Task: estimate the r2SCAN meta-GGA result for Cr1 Pt9 Sn2 (P4/mmm, No. 123).
Answer: magnetisation 0.20 T and spin polarisation at Fermi level 51 %